HSE06 predicts that K3Cu3As2 (R-3m) has a calculated band gap of 2.05 eV.
r²SCAN gives CaLaZn2 (Fm-3m) a calculated band gap of 0.00 eV.
r2SCAN+rVV10 gives NO2 (P-3m1) a calculated band gap of 0.47 eV.
HSE06 predicts that K2Pb2Se3 (C2/c) has a calculated band gap of 1.98 eV.